Simulation summary

Within r²SCAN, ThFe2Si2 (I4/mmm) (without spin polarization) is found to have a volume per atom of 15.6 Å³ per atom.
Within r²SCAN, a (211)-oriented surface of Ta3Sn (Pm-3n) is found to have a surface energy per unit area of 2.04 J m-2.
Within r²SCAN, a (011)-oriented surface of Ag2CdGeTe3Se (P1) is found to have a surface energy per unit area of 0.27 J m-2.
Within r²SCAN, Mg4Sn2N (I4_1/amd) is found to have a ρ_calc of 4.44 g/cm^3, a cohesive energy of 2.94 eV per atom and a DOS at the Fermi level of 0.333 per eV per atom.